the gas-phase DEA reaction WCl5(NH2) + e⁻ → WCl4(NH2)⁻ + Cl was studied in ωB97M-V//ωB97X-D3(BJ) (remark: not checked against measurements; far from the other functionals), where its thermochemical threshold at 0 K equals -1.43 eV.
Within r²SCAN, an O atom (bonded to 4 In at 2.11 to 2.27 Å) in indium zinc oxide (amorphous, 1 In per 1 Zn) (defect-free, quenched sample 4) (remark: such values missed their lab check; a learned potential made the glass) is found to have a nuclear quadrupole coupling constant C_Q of ¹⁷O of 1.13 MHz and an asymmetry η_Q of the quadrupole coupling tensor of 0.49.